- B4SbAs3 [P-43m]: GFN1-xTB (tight binding) calculated lowest direct bandgap 1.093 eV
- HgCsN₃O₆ [R3], under biaxial strain of -4.5% in the (0001) plane, other dimensions fixed: HSE calculated lowest direct bandgap 3.874 eV, energy difference ΔE with respect to the unstrained lattice 17.30 meV/atom, direction-averaged in-plane stress σip (positive for tension) -3.849 GPa